Simulation summary

AlBSbAs in Pm
functional: LAK
remark: doubtful: it includes the strain energy of another functional's geometry
B₂SbAs–Al₂SbAs mixing energy (R3m endmembers as reference): 208.3 meV atom⁻¹